polar orthorhombic Hf0.5Zr0.5O2 (space group 29) with cation-site Er at 18.8% and compensating O vacancies on 4.69% of the O sublattice, stress-free, one quasi-random Hf13Zr13Er6O61 cell, single domain, axis 1 the long one and 3 along the polarization as counted from fluorite
functional: DFT-LDA
remark: not checked against measurements; the polar phase is strongly distorted; a more distorted form of the stress-free polar phase is lower
elastic constant C11: 305 GPa
elastic constant C22: 397 GPa
elastic constant C33: 376 GPa
elastic constant C23: 136 GPa
elastic constant C13: 103 GPa
elastic constant C12: 141 GPa

TiSi2 (Fddd), free-standing 1.07 nm thick (001) film, with a the shortest axis and c the longest, 5 atomic layers, with 5.1 F atoms/nm² adsorbed in an ordered layer on the top face, 300 K, current along [1-10]
functional: RPBE on rescaled r2SCAN geometries
remark: not checked against measurements
ballistic conductance per width (Fermi level shifted by -0.2 eV): 5.80 G₀/nm
ballistic conductance per width (Fermi level shifted by -0.1 eV): 4.85 G₀/nm
ballistic conductance per width (Fermi level shifted by +0.1 eV): 5.14 G₀/nm
ballistic conductance per width (Fermi level shifted by +0.2 eV): 6.23 G₀/nm

wurtzite Al0.86Sc0.14N(0001) capacitor with short-circuited Cu(111) electrodes, 8 cation planes thick, ordered alloy with zigzag chains of the rarer cation, fcc Cu strained to fit the film, abrupt single-domain model
functional: r2SCAN+rVV10
remark: not checked against measurements
out-of-plane zero-field polarization of the structure in the film's middle (counted from the layered hexagonal structure): 122.5 μC/cm²
electric displacement field in the film's middle: 122.3 μC/cm²
out-of-plane strain in the film's middle (relative to the bulk at the same in-plane lattice): 0.0 %
mean out-of-plane polar cation-anion offset in the bulk: 0.56 Å

a-TiO2 with a surface OH coverage of 4.1 per nm², reaction O-H* + MoCl5 → O-MoCl4* + HCl at a full inhibitor layer of aniline (bound by aniline + OH* → C6H6N* + H2O; 2.7 per nm²), 1.46 nm² cell
functional: rev-vdW-DF2//r2SCAN+rVV10
remark: not checked against measurements; one patch of a glass that a learned potential made
reaction energy (from the separated reactants to the separated products): 0.03 eV